Formula & Case & Functional & Remark & Result \\
\hline
O impurity at the coincidence interface of (111)-oriented Cu and (0001)-oriented Ru & most favourable solute site, one atom per 0.72 nm² of interface, 13:12 surface-cell matching, twisted by 16.1°, Ru lattice strained -2.7% and -2.7% & r²SCAN & an idealized interface, with no sites tried inside the Ru & shortest O-Cu distance from the solute 2.00 Å; shortest O-Ru distance from the solute 2.00 Å; Bader charge of the O solute -1.05 e; Voronoi volume of the O solute 8.9 Å³ \\
O at the coincidence interface of Cu(111) with N-terminated WC-type TaN(0001) & most stable site, one solute atom per 0.66 nm², matched at 4:3 surface cells, rotated by 30°, TaN strained by -0.6% and -0.6% & r²SCAN & an idealized interface, with no sites tried inside the TaN & shortest O-Cu distance from the solute 1.93 Å; shortest O-N distance from the solute 2.65 Å; Bader charge of the O solute -1.11 e; Voronoi volume of the O solute 9.8 Å³ \\